DFT results

tetragonal IrO2 (P42/mnm), rutile-type, (010)[001] shear, all other stress components relaxed by PBEsol (remark: not checked against measurements; another distortion may set in much earlier) => critical engineering shear strain at the stress peak 38.5 %
orthorhombic NiGe (Pnma), MnP prototype, b < a < c setting, pure shear stress on (010) along [001], other strains free to relax by r2SCAN (remark: not checked against measurements) => critical engineering shear strain at the stress peak 8.8 %